an isolated pair of neutral K and Sc atoms, lowest electronic state found, relative to the separate atoms
functional: scalar-relativistic CCSD(T)
remark: not checked against measurements
interatomic potential at 2 Å: 3.334 eV
interatomic potential at 2.2 Å: 1.976 eV
interatomic potential at 2.4 Å: 1.255 eV
interatomic potential at 2.6 Å: 0.830 eV
interatomic potential at 2.8 Å: 0.573 eV